Calculated properties

DFT-HSE06 predicts that ordered Mg0.4Zn0.6O (C2) has a bulk modulus B of 137 GPa.

DFT-PBEsol predicts that neutral V(Al) in Y2Fe3Al (P63/mmc) (calculated in a cell of 36 atoms) has a mean radial displacement of the defect's first coordination shell (positive outward) of 0.052 Å and a max. displacement of host atoms of 0.053 Å.

DFT-HSE06 predicts that neutral V(Rh) (site 1 of 4) in SrLa3Rh8 (R3m) (36-atom host supercell, chemical potentials taken from the elemental phases) (remark: doubtful: it includes the strain energy of another functional's geometry) has a defect formation energy of 1.88 eV.

DFT-r2SCAN predicts that the LuCu2Si2 (100) surface (I4/mmm) (3.9 Å thick layer) has a ⟨dNN⟩ of 2.442 Å, a geometric slab thickness excluding atomic radii of 2.263 Å and a separation of the closest pair of atoms of 2.336 Å.

DFT-PBEsol gives neutral V(La) in LaPd5Al2 (I4/mmm) (32-atom host supercell, chemical potentials taken from the elemental phases) a defect formation energy of 4.26 eV.

DFT-HSE06 gives neutral V(Zr) (5-fold site) in Zr2Sb (I4/mmm) (calculated in a cell of 30 atoms) a density of states within about 0.4 eV of the Fermi energy of 0.580 states/eV per atom.

DFT-r2SCAN gives Zr(La) in LaScAl4 (F-43m) (12.5% Zr doping) (remark: doubtful: the k-mesh, or the interpolation on it, may be too coarse) a density of states within about 0.4 eV of the Fermi energy of 0.526 states/eV per atom.

DFT-HSE06 predicts that a (100) film of BaAgSb (about 7 Å thick (on the ordered crystal's own axes), with Au for the outermost Ag) has a work function of 3.34 eV.